Compound  Functional  Remark  Formation energy [eV]
polar HfO₂ with an O3c vacancy next to Zr and Sc (Δμ(O) = −2 eV)  Ours   (r2SCAN, Freysoldt)  Fermi level 2 eV below the conduction edge  3.20